Task: estimate the HSE06 hybrid DFT result for V_Al in alpha-aluminum(III) oxide in R-3c (charge -2, spin 1/2, about C1 symmetry, nucleus: Al with 6 O at 1.83 to 1.95 Å, 1.87 Å from the atom with the most spin) (remark: the isotropic part lacks core polarization).
Answer: principal ²⁷Al hyperfine coupling of smallest magnitude -21.9 MHz, ²⁷Al principal hyperfine constant Aii (middle in magnitude) -25.2 MHz and ²⁷Al principal hyperfine constant Aii (largest in magnitude) -26.0 MHz